DFT results

Formula; Space group; System; Theory; Remark; Lowest optical phonon at the zone centre (negative if imaginary) [cm⁻¹]
ZnCu3Te4; P-43m; -; SevenNet-l3i5 (machine-learned potential); -; 38.50
SrPbLa2CoTe2O12; R3; -; MACE-MPA-0 (machine-learned potential); -; 56.04
GaAg5Mn2; Pbam; -; PET-OMat-S (machine-learned potential); not the ground state; 36.57
BeAg2SnSe4; I-4; -; MACE-MPA-0 (machine-learned potential); -; 35.85
Nb3RuC2N2; P3m1; -; MACE-MPA-0 (machine-learned potential); -; -44.61
Ga4AgPd3Ca2; P-4m2; -; PET-OMAD-S (machine-learned potential); -; 47.93
AgNi4Se8; F-43m; -; PET-OMat-S (machine-learned potential); -; 79.11
YLi2RbCl6; R-3; -; DFT-PBEsol; -; 48.02
CoBaAgH6; F-43m; -; MACE-MPA-0 (machine-learned potential); -; -412.9
Ni3Pd3Ga2; Pmmm; -; HSEsol; doubtful; 87.39
B1 TlCl; -; biaxially strained by +2% in the (110) plane; PET-OMat-S (machine-learned potential); -; 44.39
Ge4SeTe3; Cm; -; PET-MAD-S 1.6 (machine-learned potential); -; 61.42
Mn2Fe3Pt2Pd; Pmm2; -; DFT-PBEsol; not the ground state; 111.8
Zn5SrP4; P-3m1; -; MACE-MPA-0 (machine-learned potential); -; -77.21
YMg4Sr3; P4/mmm; -; hybrid DFT (HSE06); -; 52.79
Fe7Ga; I4/mmm; -; DFT-PBEsol; -; 152.8